{"formula": "amorphous InGaZnO4 generated with a cooling rate of 3 K/ps", "case": "Zn atom (bonded to 4 O; to 5 O without the defect; 2.30 Å from the defect) at an O vacancy holding one H (charge +1; as H on metal; the missing O was bonded to 1 In, 1 Ga and 2 Zn; nearest metals Zn at 1.8 Å, In at 2.2 Å, Zn at 2.3 Å, Zn at 3.0 Å and Ga at 3.1 Å)", "xc": "r²SCAN", "remark": "such values missed their lab check; a learned potential made the glass", "zinc-67 quadrupolar coupling C_Q [MHz]": 19.9, "EFG asymmetry parameter η": 0.85}